Formula  Space group  Method  Bulk modulus B [GPa]
YAgSi  P63mc  DFT-PBEsol  98
As<sub>2</sub>NbP<sub>4</sub>Ta<sub>5</sub>  P1  DFT-PBEsol  206
AgNiSb<sub>2</sub>  P-3m1  SevenNet-0 (machine-learned potential)  85
N<sub>3</sub>NbV<sub>5</sub>  Cm  DFT-PBEsol  283